| Formula | Symmetry | measured | Functional | Remark | Result |
|---|---|---|---|---|---|
| Ba3TiO5 | I4/mcm | - | SevenNet-0 (machine-learned potential) | - | V/N 18.4 Å^3/atom |
| hexagonal pentatantalum trisilicide | - | a = 7.459, c = 5.215 Å (hexagonal, stabilized by carbon, nitrogen and boron) | DFT-PBE | - | cell length a 7.520 Å; lattice parameter c 5.271 Å |
| LiRuIn2 | Fm-3m | - | PET-MAD-S 1.6 (machine-learned potential) | - | enthalpy of formation -0.22 eV/atom |
| HfTi2N3 | I4/mmm | - | MACE-MPA-0 (machine-learned potential) | without LO-TO splitting | ω_max(Γ) 561 1/cm |